r²SCAN gives magnesium sulfide (I-43m, no. 217) a shear modulus (Hill average) of 10.32 GPa, a Young's modulus (Hill average) of 28.77 GPa, an elastic constant C11 of 48.79 GPa, an elastic constant C12 of 43.17 GPa, an elastic constant C44 of 22.66 GPa and a Poisson's ratio (Hill average) of 0.394. WC predicts that B2 VRu (Pm-3m) has a density of states within about 0.4 eV of the Fermi level of 1.678 states/eV per atom. HSE06 predicts that the (010) surface of K2Ti2O5 (C2/m) (3.8 Å film) has a calculated band gap of 4.86 eV. PBEsol+DMFT predicts that a (110) film of Mn2FeGe (about 8 Å thick, with Re for the outermost Mn) has a calculated band gap of 0.00 eV. PBEsol predicts that Cd5S4Se (I-4, no. 82) has an elastic constant C13 of 53.06 GPa, an elastic constant C33 of 72.15 GPa, an elastic constant C44 of 25.40 GPa, a Poisson's ratio (Hill average) of 0.368, a longitudinal speed of sound in a polycrystal of 4.040 km/s and a transverse speed of sound in a polycrystal of 1.845 km/s. r²SCAN gives Pt6Cu5As (Immm, no. 71) a volume of 13.8 Å³/atom. HSE06 gives the (11-20) facet of SrYAu2Zn2 (P-3m1, no. 164) (6.8 Å thick film) a work function of 3.30 eV. BEEF-vdW predicts that the neutral yttrium self-interstitial in Y2RuPt3Ga4 (P-4m2, no. 115) (30-site supercell, all Δμ = 0 relative to the elemental phases) (remark: doubtful: it includes the strain energy of another functional's geometry) has a formation energy of 3.23 eV. MACE-MPA-0 (machine-learned potential) gives Sr2MoWO8 (I-4m2) a shear modulus (Hill average) of 20.39 GPa, a Young's modulus (Hill average) of 54.94 GPa, a highest zone-centre vibration of the computed cell of 883.5 cm⁻¹, an energy of mixing from SrWO4 and SrMoO4 in the I41/amd structure of -4.394 meV/atom, a Poisson's ratio (Hill average) of 0.347 and a longitudinal speed of sound in a polycrystal of 4.364 km/s. rVV10 predicts that NbMo3S4Se4 (Pmm2, no. 25) has a density of states within about 0.4 eV of the Fermi level of 0.363 states/eV per atom. mBEEF predicts that the (0 1 0) facet of MgHg4SeTe4 (Imm2, no. 44) (9.1 Å thick film) has an electron affinity of 4.69 eV. PBEsol gives K2MnGeF6 (R-3, no. 148) a volume of 15.4 Å³/atom. r²SCAN predicts that Sn substituting for V (7-fold site) in V5S4 (I4/m) (1 in 15) has a substitution energy of 5.19 eV. HSE06 predicts that oxygen-site sulfur (next to 2 Ge) in GdMnGe2O7 (Cmme, no. 67) (1 of 28 replaced) has a calculated widest gap near the Fermi level of 2.507 eV, a calculated gap between filled and empty levels of 2.507 eV, a net spin moment of the cell of 44 μB and a largest spin moment on one atom of 6.937 μB. r²SCAN gives Cu4ZnHgSn2Se4Te4 (Amm2, no. 38) a density of 6.166 g/cm³, a mean distance to the nearest neighbour of 2.515 Å, a lattice constant a of 8.509 Å, a lattice constant b of 8.442 Å, a lattice constant c of 11.88 Å and a mean distance from Hg to its 4 nearest neighbours of 2.750 Å. PBEsol gives a substitutional gadolinium atom in tungsten (1 of 32 replaced) a lattice constant a of 3.168 Å, a mean distance from the doped site to its 8 nearest neighbours of 2.797 Å and a change in volume per atom of 1.278 %.